Relaxed structures from a DFT study of the Ge vacancy at the 90° Shockley partial in Ge (Fd-3m)

They can include metastable forms and reference structures, such as a clean host or a free molecule. Learned potentials proposed many of the starting structures, and made any amorphous part.

The defect in the dipole's cell (Ge575, charge -1, net moment 1 μB), relaxed in r2SCAN:
575
Lattice="19.6666 -19.7399 -0.006 21.9507 19.7399 -0.0039 0 0 16.0607" pbc="T T T"
Ge 17.16 -13.578 0.037
Ge 24.099 -13.555 0.036
Ge 19.477 -12.749 0.029
Ge 26.367 -12.683 0.027
Ge 12.451 -10.292 0.028
Ge 10.133 -6.04 0.045
Ge 32.061 6.044 0.048
Ge 34.394 6.939 0.041
Ge 27.413 9.459 -0.004
Ge 29.753 10.292 0.029
Ge 22.709 12.745 0.029
Ge 18.091 13.575 0.023
Ge 25.021 13.569 0.041
Ge 21.924 -16.855 0.091
Ge 17.246 -16.043 0.074
Ge 7.8 -6.943 0.05
Ge 10.122 -3.516 0.068
Ge 33.189 -2.967 0.089
Ge 5.271 -2.865 0.107
Ge 39.507 -0.423 0.124
Ge 37.077 0.382 0.138
Ge 36.876 2.857 0.077
Ge 9.036 3.034 0.114
Ge 32.054 3.518 0.071
Ge 4.528 3.731 0.095
Ge 17.98 16.027 0.072
Ge 24.915 16.03 0.082
Ge 20.25 16.868 0.074
Ge 2.569 0.424 0.188
Ge 4.928 -0.406 0.261
Ge 9.486 0.655 0.544
Ge 32.649 -0.621 0.654
Ge 11.865 0.671 1.489
Ge 30.308 -0.66 1.596
Ge 16.457 -0.414 1.766
Ge 23.406 -0.404 1.847
Ge 18.822 0.411 1.831
Ge 25.759 0.429 1.807
Ge 29.777 -10.218 1.937
Ge 32.092 -7.082 1.934
Ge 25.229 -6.993 1.944
Ge 20.671 -6.162 1.943
Ge 27.528 -6.191 1.923
Ge 27.586 -3.756 1.893
Ge 20.79 -3.7 1.903
Ge 13.735 -3.629 1.897
Ge 29.889 -3.046 1.88
Ge 16.14 -2.864 1.893
Ge 23.126 -2.858 1.895
Ge 19.103 2.865 1.89
Ge 26.068 2.879 1.913
Ge 12.305 3.054 1.862
Ge 21.437 3.704 1.904
Ge 28.462 3.656 1.93
Ge 14.619 3.76 1.876
Ge 14.675 6.202 1.915
Ge 21.545 6.166 1.941
Ge 16.974 7.011 1.931
Ge 10.118 7.107 1.936
Ge 12.434 10.244 1.942
Ge 20.647 -13.569 2.044
Ge 15.985 -12.751 2.043
Ge 22.942 -12.736 2.036
Ge 15.968 -10.276 2.006
Ge 22.912 -10.28 1.993
Ge 18.299 -9.457 1.993
Ge 11.287 -9.426 2.039
Ge 25.203 -9.437 1.982
Ge 18.34 -6.99 1.951
Ge 11.305 -6.914 2.041
Ge 34.36 -6.232 2.021
Ge 13.666 -6.116 1.956
Ge 28.536 6.136 1.973
Ge 7.846 6.261 2.046
Ge 30.898 6.922 2.046
Ge 23.874 6.996 1.954
Ge 30.916 9.433 2.041
Ge 16.99 9.462 1.961
Ge 23.908 9.462 1.992
Ge 19.288 10.286 1.985
Ge 26.236 10.284 2.007
Ge 19.245 12.742 2.023
Ge 26.213 12.757 2.041
Ge 21.537 13.575 2.036
Ge 18.448 -16.856 2.088
Ge 20.745 -16.027 2.087
Ge 13.659 -13.59 2.06
Ge 6.587 -6.141 2.062
Ge 34.301 -3.801 2.079
Ge 6.507 -3.666 2.099
Ge 36.523 -2.885 2.1
Ge 8.828 -2.765 2.114
Ge 40.661 0.414 2.137
Ge 33.363 2.784 2.123
Ge 5.68 2.9 2.113
Ge 35.683 3.675 2.09
Ge 7.903 3.829 2.109
Ge 21.424 16.033 2.077
Ge 23.717 16.86 2.091
Ge 1.42 -0.42 2.166
Ge 36.132 -0.435 2.265
Ge 6.045 0.448 2.289
Ge 8.427 -0.322 2.479
Ge 33.769 0.355 2.541
Ge 12.935 -0.308 3.575
Ge 29.269 0.322 3.651
Ge 26.88 -0.413 3.788
Ge 15.338 0.427 3.751
Ge 28.628 -9.441 3.948
Ge 28.635 -7.022 3.934
Ge 30.951 -6.316 3.932
Ge 24.12 -6.146 3.948
Ge 30.95 -3.914 3.905
Ge 17.292 -3.698 3.908
Ge 24.228 -3.687 3.912
Ge 19.654 -2.874 3.908
Ge 26.544 -2.862 3.893
Ge 12.565 -2.759 3.897
Ge 19.937 -0.419 3.851
Ge 22.289 0.427 3.862
Ge 29.641 2.777 3.92
Ge 15.67 2.876 3.877
Ge 22.565 2.883 3.914
Ge 17.99 3.698 3.899
Ge 24.92 3.712 3.923
Ge 11.254 3.935 3.896
Ge 18.089 6.16 3.934
Ge 11.259 6.337 3.932
Ge 13.575 7.039 3.931
Ge 13.579 9.458 3.95
Ge 19.487 -12.74 4.048
Ge 26.364 -12.688 4.042
Ge 12.453 -10.286 4.047
Ge 19.46 -10.277 4.006
Ge 26.337 -10.254 3.994
Ge 14.793 -9.451 4.011
Ge 21.772 -9.447 3.996
Ge 14.829 -6.966 3.969
Ge 21.809 -6.986 3.957
Ge 17.184 -6.166 3.955
Ge 25.025 6.178 3.962
Ge 20.404 6.99 3.952
Ge 27.376 6.986 3.98
Ge 20.434 9.449 3.985
Ge 27.41 9.467 4.014
Ge 15.87 10.266 3.984
Ge 22.744 10.283 4.001
Ge 29.751 10.298 4.046
Ge 15.838 12.699 4.025
Ge 22.71 12.746 4.036
Ge 18.106 13.564 4.041
Ge 21.918 -16.856 4.103
Ge 17.274 -16.024 4.097
Ge 17.175 -13.562 4.057
Ge 24.096 -13.559 4.051
Ge 7.798 -6.938 4.066
Ge 10.133 -6.039 4.061
Ge 10.122 -3.515 4.083
Ge 33.171 -3.008 4.105
Ge 5.272 -2.865 4.116
Ge 36.916 2.877 4.113
Ge 9.034 3.031 4.128
Ge 32.083 3.527 4.101
Ge 4.524 3.728 4.109
Ge 32.068 6.05 4.068
Ge 34.403 6.948 4.064
Ge 25.021 13.57 4.051
Ge 18.008 16.018 4.096
Ge 24.917 16.032 4.091
Ge 20.274 16.863 4.103
Ge 39.615 -0.416 4.187
Ge 2.556 0.421 4.183
Ge 37.263 0.417 4.239
Ge 4.92 -0.406 4.261
Ge 32.729 -0.638 4.616
Ge 9.482 0.653 4.561
Ge 11.861 0.668 5.506
Ge 30.359 -0.649 5.567
Ge 16.461 -0.412 5.787
Ge 25.775 0.426 5.821
Ge 32.09 -7.085 5.949
Ge 27.535 -6.18 5.938
Ge 20.786 -3.699 5.923
Ge 27.601 -3.741 5.905
Ge 13.737 -3.627 5.914
Ge 29.913 -3.035 5.897
Ge 16.143 -2.862 5.911
Ge 23.119 -2.856 5.917
Ge 23.417 -0.404 5.864
Ge 18.827 0.415 5.857
Ge 19.101 2.87 5.909
Ge 26.076 2.878 5.921
Ge 12.303 3.051 5.879
Ge 28.474 3.649 5.929
Ge 21.435 3.706 5.926
Ge 14.618 3.757 5.895
Ge 14.675 6.198 5.936
Ge 15.97 -10.276 6.023
Ge 22.916 -10.275 6.009
Ge 29.775 -10.223 5.953
Ge 18.299 -9.456 6.01
Ge 25.208 -9.431 5.998
Ge 18.339 -6.99 5.969
Ge 25.235 -6.986 5.96
Ge 34.366 -6.251 6.033
Ge 20.67 -6.162 5.961
Ge 13.667 -6.114 5.973
Ge 28.54 6.132 5.979
Ge 21.542 6.169 5.96
Ge 16.98 6.993 5.951
Ge 23.871 6.998 5.974
Ge 10.115 7.103 5.952
Ge 17.003 9.436 5.984
Ge 23.904 9.465 6.009
Ge 12.432 10.241 5.956
Ge 19.296 10.274 5.998
Ge 26.233 10.287 6.025
Ge 19.263 12.726 6.034
Ge 18.467 -16.851 6.115
Ge 20.758 -16.02 6.107
Ge 13.663 -13.596 6.08
Ge 20.655 -13.563 6.062
Ge 15.988 -12.751 6.062
Ge 22.949 -12.731 6.053
Ge 11.288 -9.423 6.057
Ge 11.306 -6.911 6.058
Ge 6.583 -6.137 6.077
Ge 34.304 -3.823 6.087
Ge 6.502 -3.662 6.115
Ge 36.528 -2.898 6.105
Ge 8.823 -2.764 6.13
Ge 5.675 2.897 6.128
Ge 35.69 3.666 6.117
Ge 7.899 3.826 6.123
Ge 7.843 6.258 6.062
Ge 30.9 6.926 6.061
Ge 30.916 9.436 6.054
Ge 26.208 12.76 6.058
Ge 21.551 13.567 6.052
Ge 21.45 16.024 6.095
Ge 23.735 16.858 6.109
Ge 1.471 -0.419 6.196
Ge 40.747 0.428 6.18
Ge 33.372 2.765 6.153
Ge 36.173 -0.443 6.273
Ge 6.028 0.444 6.301
Ge 8.416 -0.321 6.494
Ge 33.804 0.325 6.548
Ge 12.931 -0.309 7.59
Ge 29.323 0.341 7.651
Ge 26.926 -0.408 7.795
Ge 15.332 0.426 7.766
Ge 28.64 -7.018 7.947
Ge 30.953 -6.309 7.947
Ge 30.973 -3.908 7.922
Ge 17.295 -3.697 7.927
Ge 24.238 -3.681 7.926
Ge 19.659 -2.871 7.93
Ge 26.557 -2.852 7.905
Ge 12.562 -2.76 7.912
Ge 19.959 -0.417 7.875
Ge 22.325 0.424 7.892
Ge 29.657 2.794 7.921
Ge 15.669 2.873 7.894
Ge 22.575 2.882 7.931
Ge 17.989 3.698 7.92
Ge 24.933 3.704 7.939
Ge 11.252 3.937 7.912
Ge 11.258 6.34 7.949
Ge 13.573 7.045 7.949
Ge 19.463 -10.277 8.023
Ge 26.34 -10.251 8.01
Ge 14.793 -9.453 8.027
Ge 21.775 -9.445 8.013
Ge 28.63 -9.437 7.963
Ge 14.829 -6.966 7.986
Ge 21.815 -6.983 7.974
Ge 17.185 -6.165 7.972
Ge 24.127 -6.141 7.964
Ge 18.09 6.158 7.96
Ge 25.03 6.173 7.977
Ge 20.402 6.992 7.972
Ge 27.382 6.976 7.993
Ge 13.576 9.467 7.969
Ge 20.434 9.452 8.008
Ge 27.411 9.462 8.028
Ge 15.875 10.256 7.996
Ge 22.744 10.284 8.022
Ge 15.851 12.685 8.032
Ge 18.12 13.545 8.042
Ge 21.923 -16.855 8.125
Ge 17.271 -16.03 8.118
Ge 17.177 -13.568 8.075
Ge 24.098 -13.557 8.068
Ge 19.488 -12.74 8.065
Ge 26.366 -12.686 8.059
Ge 12.454 -10.29 8.063
Ge 7.796 -6.937 8.08
Ge 10.131 -6.038 8.076
Ge 10.12 -3.514 8.098
Ge 33.206 -3.036 8.114
Ge 5.272 -2.864 8.139
Ge 36.918 2.857 8.139
Ge 9.032 3.033 8.144
Ge 32.093 3.511 8.137
Ge 4.528 3.729 8.128
Ge 32.071 6.04 8.076
Ge 34.401 6.942 8.079
Ge 29.749 10.3 8.057
Ge 22.71 12.745 8.06
Ge 25.021 13.571 8.073
Ge 18.033 15.989 8.087
Ge 24.916 16.032 8.116
Ge 20.288 16.858 8.106
Ge 39.64 -0.421 8.187
Ge 2.567 0.422 8.223
Ge 37.299 0.4 8.243
Ge 4.926 -0.405 8.293
Ge 9.477 0.654 8.575
Ge 32.842 -0.663 8.661
Ge 11.858 0.669 9.52
Ge 30.45 -0.624 9.558
Ge 16.456 -0.413 9.799
Ge 20.799 -3.697 9.941
Ge 27.619 -3.728 9.915
Ge 13.734 -3.628 9.929
Ge 29.924 -2.992 9.896
Ge 16.14 -2.863 9.925
Ge 23.141 -2.853 9.938
Ge 23.476 -0.405 9.895
Ge 18.82 0.414 9.866
Ge 25.869 0.416 9.867
Ge 19.104 2.867 9.924
Ge 26.094 2.874 9.94
Ge 12.302 3.051 9.894
Ge 28.488 3.638 9.946
Ge 21.438 3.707 9.94
Ge 14.616 3.757 9.909
Ge 15.963 -10.291 10.037
Ge 22.92 -10.273 10.026
Ge 29.778 -10.212 9.969
Ge 18.294 -9.463 10.025
Ge 25.212 -9.424 10.013
Ge 32.095 -7.061 9.97
Ge 18.341 -6.993 9.984
Ge 25.245 -6.979 9.975
Ge 34.384 -6.271 10.038
Ge 20.675 -6.161 9.978
Ge 27.545 -6.166 9.95
Ge 13.665 -6.115 9.988
Ge 28.546 6.125 9.995
Ge 14.675 6.198 9.95
Ge 21.544 6.17 9.976
Ge 16.976 7.002 9.972
Ge 23.874 6.997 9.988
Ge 10.117 7.111 9.969
Ge 16.997 9.449 10.01
Ge 23.907 9.463 10.025
Ge 12.43 10.259 9.977
Ge 19.292 10.281 10.02
Ge 26.236 10.284 10.04
Ge 18.461 -16.86 10.134
Ge 20.754 -16.024 10.126
Ge 13.643 -13.641 10.091
Ge 20.653 -13.566 10.08
Ge 15.97 -12.773 10.074
Ge 22.948 -12.73 10.07
Ge 11.287 -9.423 10.069
Ge 11.305 -6.911 10.072
Ge 6.585 -6.141 10.095
Ge 34.323 -3.854 10.111
Ge 6.504 -3.665 10.134
Ge 36.562 -2.944 10.085
Ge 8.825 -2.764 10.146
Ge 5.68 2.901 10.146
Ge 35.634 3.601 10.128
Ge 7.903 3.831 10.141
Ge 7.847 6.264 10.078
Ge 30.899 6.934 10.061
Ge 30.915 9.44 10.064
Ge 19.252 12.733 10.061
Ge 26.21 12.757 10.075
Ge 21.543 13.569 10.073
Ge 21.434 16.026 10.119
Ge 23.724 16.859 10.133
Ge 36.203 -0.509 10.229
Ge 1.448 -0.419 10.229
Ge 40.706 0.413 10.218
Ge 33.342 2.57 10.161
Ge 6.04 0.448 10.325
Ge 8.422 -0.322 10.513
Ge 33.834 -0.014 10.795
Ge 12.93 -0.309 11.604
Ge 29.543 0.314 11.737
Ge 27.059 -0.422 11.849
Ge 15.332 0.427 11.779
Ge 17.293 -3.699 11.938
Ge 24.264 -3.677 11.947
Ge 31.093 -3.732 11.911
Ge 19.656 -2.873 11.939
Ge 26.597 -2.852 11.933
Ge 12.562 -2.76 11.927
Ge 19.949 -0.419 11.877
Ge 22.309 0.425 11.884
Ge 29.677 2.792 11.946
Ge 15.669 2.874 11.908
Ge 22.576 2.881 11.942
Ge 17.989 3.699 11.933
Ge 24.937 3.705 11.95
Ge 11.253 3.937 11.927
Ge 19.459 -10.282 12.037
Ge 26.361 -10.223 12.024
Ge 14.792 -9.455 12.039
Ge 21.774 -9.446 12.027
Ge 28.655 -9.389 11.977
Ge 14.829 -6.968 11.999
Ge 21.82 -6.983 11.989
Ge 28.687 -6.954 11.959
Ge 17.183 -6.167 11.985
Ge 31 -6.179 11.955
Ge 24.136 -6.137 11.981
Ge 33.279 -2.62 11.953
Ge 18.09 6.159 11.974
Ge 25.031 6.173 11.991
Ge 11.259 6.34 11.963
Ge 13.573 7.043 11.962
Ge 20.403 6.994 11.987
Ge 27.384 6.974 12.006
Ge 13.576 9.464 11.98
Ge 20.433 9.453 12.025
Ge 27.413 9.459 12.043
Ge 15.866 10.274 12.026
Ge 22.744 10.283 12.037
Ge 21.928 -16.851 12.141
Ge 17.25 -16.046 12.129
Ge 17.163 -13.582 12.087
Ge 24.108 -13.545 12.083
Ge 19.478 -12.747 12.079
Ge 26.377 -12.666 12.073
Ge 12.455 -10.288 12.073
Ge 7.798 -6.942 12.097
Ge 10.132 -6.039 12.092
Ge 10.12 -3.515 12.114
Ge 36.893 2.825 12.133
Ge 32.083 3.553 12.062
Ge 4.533 3.737 12.143
Ge 32.071 6.064 12.071
Ge 34.399 6.946 12.081
Ge 29.752 10.294 12.075
Ge 15.829 12.71 12.07
Ge 22.709 12.745 12.075
Ge 18.104 13.557 12.077
Ge 25.02 13.569 12.088
Ge 17.999 16.001 12.119
Ge 24.915 16.031 12.132
Ge 20.265 16.856 12.136
Ge 5.271 -2.865 12.155
Ge 39.583 -0.431 12.24
Ge 2.568 0.425 12.24
Ge 9.034 3.033 12.16
Ge 4.927 -0.406 12.308
Ge 37.199 0.358 12.266
Ge 9.482 0.654 12.591
Ge 11.861 0.67 13.536
Ge 30.621 -0.516 13.808
Ge 16.457 -0.413 13.811
Ge 25.816 0.415 13.827
Ge 20.79 -3.702 13.949
Ge 27.696 -3.687 13.941
Ge 13.735 -3.629 13.942
Ge 16.14 -2.863 13.938
Ge 23.128 -2.858 13.942
Ge 30.031 -2.928 13.94
Ge 23.44 -0.407 13.879
Ge 18.821 0.413 13.876
Ge 19.104 2.867 13.936
Ge 12.304 3.052 13.909
Ge 14.618 3.758 13.924
Ge 22.927 -10.265 14.038
Ge 29.779 -10.208 13.979
Ge 18.288 -9.47 14.038
Ge 25.222 -9.411 14.027
Ge 32.084 -7.053 13.961
Ge 18.335 -6.999 13.997
Ge 25.266 -6.961 13.99
Ge 20.668 -6.167 13.989
Ge 13.666 -6.116 14.001
Ge 27.574 -6.136 13.969
Ge 34.325 -6.146 14.032
Ge 34.234 -3.675 14.015
Ge 26.09 2.869 13.95
Ge 28.488 3.637 13.961
Ge 21.438 3.707 13.951
Ge 28.545 6.122 14.01
Ge 14.675 6.199 13.964
Ge 21.544 6.169 13.989
Ge 16.977 7.001 13.987
Ge 23.874 6.997 14.001
Ge 10.118 7.115 13.98
Ge 16.996 9.448 14.025
Ge 23.907 9.463 14.039
Ge 12.431 10.265 13.978
Ge 19.29 10.282 14.038
Ge 18.459 -16.856 14.141
Ge 20.753 -16.02 14.137
Ge 13.621 -13.646 14.098
Ge 20.655 -13.562 14.091
Ge 15.956 -12.784 14.086
Ge 22.951 -12.724 14.083
Ge 15.954 -10.299 14.051
Ge 11.287 -9.426 14.082
Ge 11.306 -6.914 14.086
Ge 6.586 -6.142 14.11
Ge 6.505 -3.666 14.148
Ge 36.504 -2.884 14.12
Ge 33.241 2.714 14.114
Ge 35.615 3.592 14.119
Ge 7.848 6.265 14.091
Ge 30.904 6.918 14.081
Ge 30.918 9.429 14.083
Ge 26.236 10.282 14.054
Ge 19.25 12.736 14.079
Ge 26.211 12.756 14.09
Ge 21.542 13.568 14.089
Ge 21.43 16.023 14.132
Ge 23.721 16.857 14.146
Ge 8.825 -2.765 14.162
Ge 35.862 -0.487 14.202
Ge 1.45 -0.42 14.241
Ge 40.709 0.421 14.223
Ge 5.682 2.901 14.161
Ge 7.905 3.832 14.155
Ge 6.041 0.448 14.338
Ge 33.138 0.206 14.407
Ge 8.424 -0.321 14.528
Ge 12.933 -0.31 15.618
Ge 29.25 0.334 15.727
Ge 26.872 -0.417 15.846
Ge 15.334 0.426 15.793
Ge 26.565 -2.864 15.93
Ge 12.564 -2.76 15.941
Ge 19.947 -0.42 15.889
Ge 22.306 0.424 15.892
Ge 15.67 2.873 15.922
Ge 17.99 3.696 15.947
Ge 11.255 3.94 15.941
Ge 19.457 -10.284 16.05
Ge 26.343 -10.248 16.039
Ge 21.77 -9.45 16.039
Ge 28.633 -9.432 15.992
Ge 14.827 -6.969 16.013
Ge 21.813 -6.988 16
Ge 28.645 -7.012 15.98
Ge 30.959 -6.308 15.977
Ge 17.182 -6.168 15.999
Ge 24.126 -6.145 15.99
Ge 30.983 -3.906 15.966
Ge 17.292 -3.699 15.952
Ge 24.242 -3.688 15.95
Ge 19.655 -2.875 15.952
Ge 29.619 2.78 15.989
Ge 22.573 2.88 15.954
Ge 24.932 3.705 15.96
Ge 18.091 6.156 15.987
Ge 25.031 6.172 16.004
Ge 11.26 6.344 15.975
Ge 20.403 6.992 16.001
Ge 27.384 6.975 16.02
Ge 13.574 7.051 15.973
Ge 13.574 9.474 15.988
Ge 20.434 9.452 16.038
Ge 15.856 10.305 16.017
Ge 15.81 12.753 16.043
Ge 14.79 -9.456 16.054
Ge 22.744 10.283 16.051
